First-principles data

MnGa (I-4m2, #119)
functional: r²SCAN
remark: not the ground state
net spin moment: 0.00 μB/atom